formula  system  functional  dav(Ti–O_ligand) [Å]  d_avg(Ti–OH) [Å]  mean Ti–O(water) bond distance [Å]  no. of H-bonds donated to outer H₂O  H-bond count with outer waters (solute as acceptor)
aqueous-phase [Ti(H3SiO4)2(OH)3(H2O)]−  octahedral, singlet, ligand bound by 2 O, protonated at O ×6; ligand, in any protonation state: silicate  B3LYP-D4/C-PCM with 12 explicit outer waters  1.964  1.928  2.140  8  8